Calculated properties

At the DFT (r2SCAN) level, Ni6MnCo2 [No. 12] shows a calculated density of 8.889 g/cm³, an average distance from each atom to its closest neighbor of 2.441 Å, a lattice constant a of 7.892 Å, a lattice parameter b of 3.542 Å, a unit-cell edge length c of 7.435 Å and a β (conventional cell) of 109.3 degrees.
According to DFT-PBEsol, Hf3Ba4Se10 [No. 139] has a mean atomic volume of 29 Å^3/atom.